Task: estimate the r²SCAN result for Ca8BiAs3O2 in Amm2.
Answer: average distance from As to its 9 nearest neighbors 3.184 Å

Q: What does r²SCAN give for orthorhombic Mg₈Sb₃AsN₂ in No. 38?
A: The average distance from As to its 9 nearest neighbors is 2.956 Å.

Q: What does r²SCAN give for orthorhombic La₂Ba₂SbAs in No. 63?
A: The average distance from As to its 9 nearest neighbors is 3.464 Å.